DFT results

Q: What does HSE06 give for a Si dangling bond (backed by two Si and one Ge) with added H near the interface of nitrided SiO2 on Si0.75Ge0.25(110) strained to Si (0.7 Å into the Si0.75Ge0.25 from interface 1) (remark: one site in one model; a lower structure may be missing; this method missed its lab check)?
A: The E_bind(H) referenced to H interstitial 9.5 Å deep in Si0.75Ge0.25, E_F at valence-band maximum of Si0.75Ge0.25, positive for binding is 2.21 eV, the dissociation energy to interstitial H 9.5 Å inside the Si0.75Ge0.25, Fermi level at the middle of the Si0.75Ge0.25 band gap is 2.66 eV and the energy to release H into an interstitial site 9.5 Å into Si0.75Ge0.25, Fermi level at the Si0.75Ge0.25 conduction-band minimum is 2.10 eV.

Task: estimate the HSE06 on r2SCAN geometries result for an O atom (bonded to 1 In, 1 Ga and 1 Zn; 2.64 Å from the defect) at an O vacancy with one H 4.1 Å away (charge +1; as H on metal; the missing O was bonded to 2 Ga and 1 Zn; the metals nearest to the vacant site are Zn at 2.0 Å, Ga at 2.5 Å, Ga at 3.3 Å, In at 3.6 Å and In at 3.7 Å) in amorphous InGaZnO4 of low density (4.75 g/cm³) (remark: such values missed their lab check; a learned potential made the glass; includes a lasting rearrangement of the glass).
Answer: NQCC C_Q for ¹⁷O 5.58 MHz

Q: What does RPBE on r2SCAN geometries give for As on Ti's site at the top of the slip by 1/3[-12-10] on (10-10) in Ti in P63/mmc (remark: not checked against measurements)?
A: The E_seg at the site nearest the fault plane, negative for binding is 0.346 eV and the minimum segregation energy among sites near the fault, negative if attractive is -0.364 eV.

Q: What does r2SCAN+rVV10//rev-vdW-DF2 give for the reaction AlCl3* → AlCl2* + Cl* on Al-terminated RuAl(100) precovered with 1.9 tmm per nm² (1.07 nm² cell, tmm: trimethylenemethane) (remark: the same calculation in rev-vdW-DF2 missed its lab check on clean surfaces' barriers; the saddle has no imaginary mode on a rigid slab; the saddle is mainly another motion than the bond's breaking)?
A: The reaction barrier measured from the adsorbed reactant is 1.32 eV and the E_TS relative to the gas-phase reactant is -1.40 eV.